Q: What does GGA-PBEsol give for MoW3 (Immm) (-2% biaxial strain in the (010) plane)?
A: The mean atomic volume is 15 A^3/atom.

Task: estimate the r²SCAN result for InAgTeSe (I2_12_12_1).
Answer: mean atomic volume 31 A^3/atom

Q: What does HISS give for CuIrMg4 (I422) (at 7.5 GPa)?
A: The mean atomic volume is 17 A^3/atom.

Task: estimate the rVV10 result for MoVS3Te (P3m1).
Answer: mean atomic volume 20 A^3/atom